DFT results

We ran r2SCAN+rVV10 on C2H6MgO6 [P21/c] and found that its vibrational free energy (50 K) is 186 meV/atom, its vibrational free energy (100 K) is 185 meV/atom, its vibrational free energy (200 K) is 178 meV/atom, its vibrational free energy (298 K) is 167 meV/atom, its vibrational free energy (600 K) is 108 meV/atom and its vibrational free energy (1000 K) is -10 meV/atom.
We ran r2SCAN on Ca<sub>2</sub>LaSbO<sub>6</sub> [Pc] and found that its strongest Raman line is 683 cm-1, its strongest Raman line percent of area is 28, its strongest Raman line efficiency is 91 ×10⁻⁹ per cm per sr, its total Raman efficiency is 330 ×10⁻⁹ per cm per sr and its mean electronic permittivity is 3.80.
When scheelite-type yttrium arsenate [I4<sub>1</sub>/a] (at a temperature of 300 K) is calculated with r2SCAN, the median free path (heat carriers) is 29 nm, the median speed (heat carriers) is 3.4 km/s and the median lifetime (heat carriers) is 7.5 ps.
We ran r2SCAN on C36 NbZn<sub>2</sub> [P6<sub>3</sub>/mmc] and found that its resistivity at 300 K is 36 μΩ cm.